optB88-vdW predicts that a Pt dopant on a Ni site in tetragonal RhNiSi2 [P4mm] (1 of 8 replaced) (remark: doubtful: it includes the strain energy of another functional's geometry) has a ΔE_sub of -0.31 eV.

PBEsol predicts that a Cr dopant on a Ta site (site 1 of 2) in 6R-TaS2 (1 of 8 replaced) (remark: doubtful: it includes the strain energy of another functional's geometry) has a ΔE_sub of 1.21 eV.

optB88-vdW gives a K dopant on a Ti site in tetragonal SrTiO3 [I4/mcm] (1 of 8 replaced) (remark: doubtful: it includes the strain energy of another functional's geometry) a ΔE_sub of 13.12 eV.

r2SCAN predicts that a Sr dopant on a Ba site (6-fold site) in rhombohedral Ba3SeO6 [R-3] (1 of 9 replaced) (remark: doubtful) has a ΔE_sub of -0.74 eV.

r2SCAN+D3(BJ) predicts that a Sb dopant on a Bi site in cubic La3Cu3Bi4 [I-43d] (1 of 16 replaced) has a ΔE_sub of -0.46 eV.

MACE-MPA-0+D3(BJ) (machine-learned potential) predicts that a Sn dopant on an Al site in trigonal Mg2Al2Se5 [P-3m1] (1 of 8 replaced) has a ΔE_sub of 1.73 eV.

LDA predicts that a Ga dopant on an Al site in tetragonal Sr2AlO3H [I4mm] (1 of 9 replaced) (remark: doubtful: it includes the strain energy of another functional's geometry) has a ΔE_sub of 3.20 eV.

PBEsol gives Bi substituting for Ta in B-Ta2O5 [C2/c] (1 in 8) a ΔE_sub of 7.74 eV.

PBEsol predicts that a Ni dopant on a Zn site (site 1 of 3) in orthorhombic Sr2Ag3Zn4Sn [C222] (1 of 12 replaced) has a ΔE_sub of 0.77 eV.

r2SCAN predicts that a Br dopant on a S site in tolovkite (IrSbS) (1 of 8 replaced) has a ΔE_sub of 2.17 eV.

PBEsol gives Sb substituting for Sn in Pb2SnSe2Te [P3m1] (1 in 4) a ΔE_sub of 0.90 eV.

HSE06 gives Na substituting for W in WPt2 [Immm] (1 in 9) a ΔE_sub of 1.59 eV.